{"formula": "amorphous InGaZnO4", "case": "In atom (neighbours O at 2.05, 2.06, 2.16 and 2.25 Å; nearest metal In at 3.15 Å; 2.19 Å from the defect) at an O vacancy (charge +1; the missing O was bonded to 2 In and 1 Zn; nearest metals In at 1.9 Å, In at 2.2 Å, Zn at 2.5 Å, Ga at 3.4 Å and Ga at 3.6 Å)", "xc": "LAK on r2SCAN geometries", "remark": "not checked against measurements; a learned potential made the glass; the isotropic part lacks core polarization; this form is never the stable one in HSE06", "a_iso(¹¹⁵In) [MHz]": 885, "A_min(¹¹⁵In) (hyperfine principal value of smallest magnitude) [MHz]": 840, "second-strongest principal hyperfine coupling to the indium-115 nucleus [MHz]": 843, "A_max(¹¹⁵In) (hyperfine principal value of largest magnitude) [MHz]": 971}